1. YCuS2 (P2/m): PBEsol heat of formation -1.45 eV/atom
2. BaCuAgO2 (C2/c): optB86b-vdW (remark: doubtful: it includes the strain energy of another functional's geometry) heat of formation -1.42 eV/atom
3. Ni6Zn2N (P4/mmm): PBEsol heat of formation -0.18 eV/atom
4. AlSnSbTe4 (R3m): HSE06 (remark: doubtful: it includes the strain energy of another functional's geometry) heat of formation -0.26 eV/atom
5. AgLiMgO2 (C2/m): vdW-DF-cx (remark: doubtful: it includes the strain energy of another functional's geometry) heat of formation -1.58 eV/atom
6. Ba3W2O9 (R-3m): PBEsol heat of formation -2.78 eV/atom
7. Hg2SnSiBi4 (I-4): SevenNet-0 (machine-learned potential) heat of formation 0.20 eV/atom
8. ZrPd8 (I4/mmm): mBEEF (remark: doubtful: it includes the strain energy of another functional's geometry) heat of formation -0.46 eV/atom
9. TaRuAgCu (Pmmm): r2SCAN+rVV10 heat of formation 0.13 eV/atom
10. Ba4CuAu3 (P-6m2): PET-OMAD-S (machine-learned potential) heat of formation -0.41 eV/atom
11. BaMg2AuZn (I4mm): r2SCAN+rVV10 heat of formation -0.39 eV/atom
12. Ag3In3Te5Se (Cm): r²SCAN heat of formation -0.29 eV/atom
13. LuBiV2O8 (I-4m2): vdW-DF2 (remark: doubtful: it includes the strain energy of another functional's geometry) heat of formation -2.84 eV/atom
14. TiRu2NiAl2 (Cmmm): RPA@r2SCAN heat of formation -0.72 eV/atom
15. LaSCl (Pnma): optB88-vdW heat of formation -2.75 eV/atom
16. LiTaSe2 (P-6m2): PBEsol heat of formation -0.97 eV/atom
17. Ti4WNi3 (P4/mmm): PBEsol heat of formation -0.28 eV/atom
18. La4IrIn3 (Pmm2): LDA (remark: doubtful: it includes the strain energy of another functional's geometry) heat of formation -0.47 eV/atom
19. WV2C3 (Cm): r2SCAN+SOC heat of formation -0.19 eV/atom
20. TaTi3Si2Ge2 (Pm): SevenNet-0 (machine-learned potential) heat of formation -0.64 eV/atom
21. SrTiIr (P4/nmm): SCAN heat of formation -0.65 eV/atom
22. KBaP (F-43m): RPA@r2SCAN heat of formation -0.83 eV/atom
23. SrAgZn (P4/nmm): r²SCAN heat of formation -0.22 eV/atom
24. Ba2TiOS3 (Immm): HSE06 heat of formation -2.26 eV/atom
25. CaRu2Zn2B (P4/mmm): vdW-DF-cx heat of formation -0.22 eV/atom
26. Ba3La4S9 (R3): r2SCAN+D3(BJ)-ATM (remark: doubtful: it includes the strain energy of another functional's geometry) heat of formation -2.48 eV/atom
27. BeMgZn2S4 (P-42m): PBEsol heat of formation -1.00 eV/atom
28. Nb2BC (Amm2): WC heat of formation -0.42 eV/atom
29. LuCuGa (P63/mmc): PBEsol+D3(BJ) (remark: doubtful: it includes the strain energy of another functional's geometry) heat of formation -0.50 eV/atom
30. Nb4Rh4Ga2BiSb (I-4): HSE06 heat of formation -0.65 eV/atom
31. Mg2SnO4 (P-3m1): AM05 (remark: doubtful: it includes the strain energy of another functional's geometry) heat of formation -2.04 eV/atom
32. Cd6TeS5 (P1): PBEsol heat of formation -0.49 eV/atom